Calculated properties

NbO(AsO4) in P4/nmm
functional: r2SCAN
ΔH_f: -2.11 eV/atom

Au2InGe in Pmmn
functional: r2SCAN
ΔH_f: -0.10 eV/atom